According to DFT-HSE06, a (1 0 0)-oriented surface of potassium tin tribromide (Cmcm) (thickness t = 6.4 Å) (remark: doubtful: it includes the strain energy of another functional's geometry) has a surface formation energy of 0.17 J/m2.